Simulation summary

RPBE gives interstitial H at the asymmetric 52.2° grain boundary (3 -4 0)/(2 -11 10) (Σ75) in fcc Cu (site ranked 107 of 151 from the most stable by a learned potential, 1.04 solute atoms per nm²) (remark: not checked against measurements; may depend on the cell's size) a segregation energy from its most stable site in bulk Cu (negative if bound) of 0.01 eV.